compound, symmetry, case, method, atomic volume [Å³ per atom]
Al4PAs3, R3m, -1% biaxial strain in the (0001) plane, DFT (PBEsol), 22.0